formula, symmetry, case, functional, calculated band gap E_g [eV], experiment
Y2Cr2C3, C2/m, "(010) surface, 5.0 Å film", PBEsol+DMFT, 0.0, -
CuGeP₂, #122, "(110) face, slab thickness = 5.6 Å", PBEsol, 0.0, -
AgCu₃, #123, -, optPBE-vdW, 0.0, -
FeIn3, P42/mnm, -, HSE06, 0.5, -
B-type Y₂O₃, -, "(001) face, slab thickness = 14.0 Å", HISS, 2.4, "bulk Y2O3 (cubic, Ia-3): band gap 5.6 eV"
Hf₅Fe₄Pd, #123, "(101) face, slab thickness = 9.1 Å", HSE12s, 0.0, -
Hg2Zn8S2Te5Se3, C2, -, HSE06, 1.5, -
Ta2Co, I4/mcm, "(100) surface, 6.1 Å film", SG4, 0.0, "bulk Ta2Co (C16, I4/mcm): band gap 0 eV (a metal, no gap)"